At the DFT (r2SCAN) level, an added Ni atom in hexagonal ZrB2 in P6/mmm (having replaced one B by kick-out, that B pushed off its site) shows a local magnetic moment on Ni of 0 Bohr magnetons, a relaxation volume ΔV_rel of 20.4 Å3 and a shortest Ni-B interatomic distance of 1.95 Å.